Calculated properties

## CaGa₂P₂ (P6₃/mmc), (101̄0) slab
r²SCAN results
γ_surf: 0.83 J/m2

## Cu₃Mg₂Pd (R3̄m), (101̄7) slab
r²SCAN results
γ_surf: 1.44 J/m2

## LaN₂₄V₄₇ (Cm), (111̄) slab
r²SCAN results
γ_surf: 2.40 J/m2

## NbRb₃Se₂Te₂ (Pnma), (120) slab
r²SCAN+rVV10 results
remark: perhaps lowered by a distortion
γ_surf: 0.29 J/m2

## Sb₄Sn₃ (R3̄m), (011̄5) slab
RPBE results
γ_surf: 0.22 J/m2

## Pd₂SbSr₂ (C2/c), (021) slab
r²SCAN results
γ_surf: 0.77 J/m2

## beta-thallium(I) tellurite, (103̄) slab
r²SCAN+rVV10 results
γ_surf: 0.29 J/m2

## Mg₅SnY₆ (Cmmm), (150) slab
r²SCAN results
γ_surf: 1.12 J/m2